DFT results

r2SCAN predicts that YNiGa2 (Cmmm) has an Y 4d electron count per atom (filled states) of 2.0, a normalized first moment of the occupied Y 4d projected density of states about E_F of -2.30 eV, a Ni 3d electron count per atom (filled states) of 8.8, a normalized first moment of the occupied Ni 3d projected density of states about E_F of -2.05 eV, a Ga 4s electron count per atom (filled states) of 1.1 and a normalized first moment of the occupied Ga 4s projected density of states about E_F of -6.79 eV. r2SCAN predicts that maucherite (Ni₁₁As₈) has a Ni 3d electron count per atom (filled states) of 8.8, a normalized first moment of the occupied Ni 3d projected density of states about E_F of -2.42 eV, an As 4s electron count per atom (filled states) of 1.7, a normalized first moment of the occupied As 4s projected density of states about E_F of -12.14 eV, an As 4p electron count per atom (filled states) of 3.7 and a normalized first moment of the occupied As 4p projected density of states about E_F of -4.76 eV. r2SCAN+rVV10 gives Ce(H₂PO₂)₃·H₂O (#2) a P 3p electron count per atom (filled states) of 1.8, a centroid of the occupied P 3p PDOS (E_VBM = 0) of -8.09 eV, an O 2p electron count per atom (filled states) of 4.9 and a centroid of the occupied O 2p PDOS (E_VBM = 0) of -5.67 eV. r2SCAN predicts that AgCuB₂F₈ (#164) has a F 2p electron count per atom (filled states) of 5.6 and a centroid of the occupied F 2p PDOS (E_VBM = 0) of -7.38 eV. r2SCAN+rVV10 predicts that AcSrTlBr₆ (#163) has a Tl 6s electron count per atom (filled states) of 2.0, a centroid of the occupied Tl 6s PDOS (E_VBM = 0) of -3.22 eV, a Tl 6p electron count per atom (filled states) of 0.7, an Ac 6d electron count per atom (filled states) of 1.6, an Ac 5f electron count per atom (filled states) of 0.4 and a centroid of the occupied Ac 5f PDOS (E_VBM = 0) of -1.35 eV. r2SCAN+rVV10 predicts that barium zirconium selenide (BaZrSe₃) (#62) has a Ba 5p electron count per atom (filled states) of 6.0, a centroid of the occupied Ba 5p PDOS (E_VBM = 0) of -12.83 eV, a Zr 4d electron count per atom (filled states) of 2.6, a Se 4p electron count per atom (filled states) of 4.9 and a centroid of the occupied Se 4p PDOS (E_VBM = 0) of -2.36 eV. r2SCAN gives Al₄CuPt₃Y₂ (#115) an Al 3p electron count per atom (filled states) of 2.3 and a normalized first moment of the occupied Al 3p projected density of states about E_F of -3.31 eV. r2SCAN+rVV10 gives C₉H₁₀BrNO₄S (#2) a N 2p electron count per atom (filled states) of 3.8, a centroid of the occupied N 2p PDOS (E_VBM = 0) of -4.43 eV, a S 3p electron count per atom (filled states) of 1.5, a centroid of the occupied S 3p PDOS (E_VBM = 0) of -6.99 eV, a Br 4p electron count per atom (filled states) of 5.0 and a centroid of the occupied Br 4p PDOS (E_VBM = 0) of -2.14 eV. r2SCAN+rVV10 gives C₂H₈N₈O₆Sr (#15) a C 2p electron count per atom (filled states) of 2.1, a centroid of the occupied C 2p PDOS (E_VBM = 0) of -5.50 eV, an O 2p electron count per atom (filled states) of 4.9, a centroid of the occupied O 2p PDOS (E_VBM = 0) of -3.53 eV, a N 2p electron count per atom (filled states) of 2.9 and a centroid of the occupied N 2p PDOS (E_VBM = 0) of -4.49 eV. r2SCAN+rVV10 predicts that AgBiO2 (P21/m) has an O 2p electron count per atom (filled states) of 5.0 and a centroid of the occupied O 2p PDOS (E_VBM = 0) of -3.00 eV. r2SCAN predicts that Pd₂SrAsH (#63) has a H 1s electron count per atom (filled states) of 1.3 and a normalized first moment of the occupied H 1s projected density of states about E_F of -5.24 eV. r2SCAN+rVV10 predicts that C₁₆H₆Cl₁₄Si₂ (#2) has a Si 3p electron count per atom (filled states) of 1.9, a C 2p electron count per atom (filled states) of 3.0, a H 1s electron count per atom (filled states) of 0.7, a centroid of the occupied H 1s PDOS (E_VBM = 0) of -5.41 eV, a Cl 3p electron count per atom (filled states) of 5.2 and a centroid of the occupied Cl 3p PDOS (E_VBM = 0) of -3.08 eV. r2SCAN predicts that V₃Zr₂Ge₄ (#14) has a Zr 4d electron count per atom (filled states) of 3.2, a normalized first moment of the occupied Zr 4d projected density of states about E_F of -2.70 eV, a V 3d electron count per atom (filled states) of 4.0, a normalized first moment of the occupied V 3d projected density of states about E_F of -2.01 eV, a Ge 4s electron count per atom (filled states) of 1.3 and a normalized first moment of the occupied Ge 4s projected density of states about E_F of -9.70 eV. r2SCAN+rVV10 predicts that Sr₄Te₃I₂ (#12) has a Te 5s electron count per atom (filled states) of 1.8, a centroid of the occupied Te 5s PDOS (E_VBM = 0) of -9.35 eV, a Te 5p electron count per atom (filled states) of 5.4, a centroid of the occupied Te 5p PDOS (E_VBM = 0) of -0.89 eV, an I 5p electron count per atom (filled states) of 5.7 and a centroid of the occupied I 5p PDOS (E_VBM = 0) of -2.40 eV. r2SCAN predicts that Ga₂Mn₂V₃ (#166) has a Ga 4p electron count per atom (filled states) of 2.7 and a normalized first moment of the occupied Ga 4p projected density of states about E_F of -3.41 eV. r2SCAN+rVV10 gives Ta₄NiTe₄ (#55) a Te 5p electron count per atom (filled states) of 4.3 and a normalized first moment of the occupied Te 5p projected density of states about E_F of -3.12 eV. r2SCAN gives RhLa₃Si₃ (#12) a Si 3p electron count per atom (filled states) of 2.8 and a normalized first moment of the occupied Si 3p projected density of states about E_F of -2.61 eV. r2SCAN+U+rVV10 predicts that MnN₂H₆Br₂ (#12) has a Br 4p electron count per atom (filled states) of 5.7 and a centroid of the occupied Br 4p PDOS (E_VBM = 0) of -2.09 eV. r2SCAN gives Ru₂ZrHf (#225) a Hf 5d electron count per atom (filled states) of 2.8, a normalized first moment of the occupied Hf 5d projected density of states about E_F of -3.03 eV, a Zr 4d electron count per atom (filled states) of 2.9, a normalized first moment of the occupied Zr 4d projected density of states about E_F of -3.06 eV, a Ru 4d electron count per atom (filled states) of 7.4 and a normalized first moment of the occupied Ru 4d projected density of states about E_F of -2.88 eV. r2SCAN gives PaPbF₇ (#11) a Pb 6s electron count per atom (filled states) of 1.9, a centroid of the occupied Pb 6s PDOS (E_VBM = 0) of -3.81 eV, a Pb 6p electron count per atom (filled states) of 0.6, a centroid of the occupied Pb 6p PDOS (E_VBM = 0) of -3.24 eV, a Pa 6d electron count per atom (filled states) of 1.3 and a centroid of the occupied Pa 6d PDOS (E_VBM = 0) of -3.45 eV. r2SCAN+U predicts that Mn₂CeGe₄O₁₂ (#125) has a Ge 4s electron count per atom (filled states) of 0.6, a centroid of the occupied Ge 4s PDOS (E_VBM = 0) of -8.69 eV, a Ge 4p electron count per atom (filled states) of 1.0, a centroid of the occupied Ge 4p PDOS (E_VBM = 0) of -5.61 eV, an O 2p electron count per atom (filled states) of 5.0 and a centroid of the occupied O 2p PDOS (E_VBM = 0) of -3.89 eV. r2SCAN+rVV10 gives Y₆C₂Bi₃ (#139) an Y 4d electron count per atom (filled states) of 1.9, a C 2p electron count per atom (filled states) of 3.3, a normalized first moment of the occupied C 2p projected density of states about E_F of -2.18 eV, a Bi 6s electron count per atom (filled states) of 1.6, a normalized first moment of the occupied Bi 6s projected density of states about E_F of -11.43 eV and a Bi 6p electron count per atom (filled states) of 3.9. r2SCAN predicts that NiGaSn (F-43m) has a Sn 5s electron count per atom (filled states) of 1.3, a normalized first moment of the occupied Sn 5s projected density of states about E_F of -7.87 eV, a Sn 5p electron count per atom (filled states) of 2.6 and a normalized first moment of the occupied Sn 5p projected density of states about E_F of -3.79 eV. r2SCAN gives Rh₃Mn₂Ti (#65) a Ti 3d electron count per atom (filled states) of 2.7, a normalized first moment of the occupied Ti 3d projected density of states about E_F of -2.81 eV, a Mn 3d electron count per atom (filled states) of 5.5, a normalized first moment of the occupied Mn 3d projected density of states about E_F of -2.75 eV, a Rh 4d electron count per atom (filled states) of 8.4 and a normalized first moment of the occupied Rh 4d projected density of states about E_F of -2.86 eV.